ScNb2B4 in Immm, (010) facet, 6.7 Å thick layer / r2SCAN / work function 4.2 eV
Ta2MoCo in P4/mmm, (110) facet, 4.5 Å thick layer / SG4 / work function 4.4 eV
PdSn, film, in (110) orientation,, t ≈ 10 Å, outermost Sn atoms replaced with Ge / HSE06 / work function 4.4 eV
In2CoNiSb2 in R3m, (11-20) facet, 6.5 Å thick layer / r2SCAN / work function 4.5 eV
Mg4RhNi in P4/mmm, (110) facet, 6.6 Å thick layer / TM / work function 4.0 eV
CsKPt2O4 in Amm2, (010) surface, 7.6 Å film / PBEsol / work function 3.7 eV
CaZn2GaSi in I-4m2, (100) facet, 8.0 Å thick layer / r2SCAN+SOC / work function 4.0 eV
Mg6RhAg in I4/mmm, (100) surface, 11.4 Å film / r2SCAN+SOC / work function 4.0 eV